First-principles data

La2SeO5 [Aem2] was studied in PBEsol (remark: doubtful: it includes the strain energy of another functional's geometry), where its formation energy equals -2.48 eV per atom.

Cu2SiS2Te [Imm2] was studied in DD-RSH-CAM, where its calculated band gap equals 1.89 eV.

ZrSn2S3Se3 [P3m1] (+1% biaxial strain in the (0001) plane) was studied in HSE06+D3(BJ), where its volume equals 23.4 Å³ per atom.

Within MACE-MPA-0 (machine-learned potential), In2Ga2AsP2Sb [P2] (+1% biaxial strain in the (100) plane) is found to have an energy relative to the unstrained cell of 1.165 meV/atom and a mean in-plane stress, positive in tension of 0.703 GPa.

Within SevenNet-l3i5 (machine-learned potential), ZrPdIn [P63/mmc] is found to have a formation energy of -0.61 eV per atom.

CuSnBi [F-43m] (under 4.5 GPa pressure) was studied in PBEsol (remark: without LO-TO splitting), where its highest zone-center phonon frequency equals 130 cm⁻¹.

Within HSE06, Y3RhZn2 [P4/mmm] is found to have a calculated band gap of 0.00 eV.

Zr2O [P-3m1] was studied in mBEEF, where its density of states within about 0.2 eV of the Fermi level equals 0.268 states/eV per atom and its mean Fermi velocity equals 6.133 10⁵ m/s.

Within PBEsol, K3BAs2 [C2/c] is found to have a mean electronic relative permittivity of 4.862 and a long-wavelength refractive index (mean over directions) of 2.205.

Within PBEsol, SrIrZn2 [R3m] ((0001) biaxial strain, ε = -3%) (remark: without LO-TO splitting) is found to have a highest zone-center phonon frequency of 268 cm⁻¹.

CdPbSb2 [I-42d] was studied in PET-OMAD-S (machine-learned potential) (remark: without LO-TO splitting), where its highest zone-center phonon frequency equals 164 cm⁻¹.

Within PBEsol, Ni3Al [I4/mmm] is found to have a volume of 10.9 Å³ per atom.